Computed values

Within r²SCAN, an O vacancy near the o-Hf0.5Zr0.5O2(100)/a-SiO2 interface (site bonded to 2 Hf and 1 Zr, 1.8 Å on the orthorhombic Hf0.5Zr0.5O2 side of interface 1) (remark: one site in one model; shallow levels aren't counted; the defect moves or rebonds away from this site) is found to have a stable charge with the Fermi level at the VBM of orthorhombic Hf0.5Zr0.5O2 of 2 e and a stable charge with the Fermi level at the CBM of orthorhombic Hf0.5Zr0.5O2 of -2 e.